bare Mo(110) versus β-Si3N4(0001) with 6.0 OH and 6.0 NH per nm², initial uptake of MoF6 with no inhibitor, precursor at 10 Pa / transition-state theory on rev-vdW-DF2//r2SCAN+rVV10 (no better than guessing on published processes) (remark: this method missed its lab check on sticking probabilities; first steps on ideal surfaces, not a film's selectivity; the slab has a lower form; this approach missed its lab check on selectivity; uptake on Mo(110) may be too high) / log10(rate on Mo(110) / rate on hydroxylated Si3N4) at 250 °C 9.8 / log10(rate on Mo(110) / rate on hydroxylated Si3N4) at 400 °C 8.4 / log10(rate on Mo(110) / rate on hydroxylated Si3N4) at 550 °C 7.5